Simulation summary

DFT-r2SCAN gives Ca4AsNSe (I4mm) a nearest neighbours (Ca–N) of 2.33 Å, a nearest neighbours (Ca–Se) of 2.95 Å and a nearest neighbours (Ca–As) of 2.96 Å. r2SCAN+U predicts that La2CoF8 (C2/m) has an energy above hull of 78 meV/atom and a density of 4.83 g/cm³. DFT-r2SCAN gives Ba2PdCuAl6 (R-3m) a states at the Fermi level of 0.26 per eV per atom. DFT-r2SCAN gives Ca2Pd5Al2Sn (P4/mbm) a mean Bader basin volume (Ca) of 13.2 Å³, a mean Bader basin volume (Pd) of 24.0 Å³, a mean Bader basin volume (Al) of 7.7 Å³ and a mean Bader basin volume (Sn) of 20.8 Å³.